## ordered Ba0.25Sr0.5Ca0.25Se0.25S0.75 (space group Pm, #6)
AM05 results
remark: doubtful
mean electron mass: 0.41 electron masses

## ordered Si0.5Ge0.5 (space group Amm2, #38), +3% shear strain between [100] and [001]
HSE06 hybrid DFT results
calculated smallest direct gap: 1.015 eV
energy relative to the unstrained cell: 4.520 meV/atom
shear stress: 2.254 GPa

## ZnMg2BeS4 (space group P-42m, #111)
DFT (PBEsol) results
mean electronic relative permittivity: 4.917
long-wavelength refractive index (mean over directions): 2.217
birefringence (extraordinary less ordinary index): -0.037

## Au4MnSc (space group P4/mmm, #123)
HSE06 hybrid DFT results
volume: 18 Å³ per atom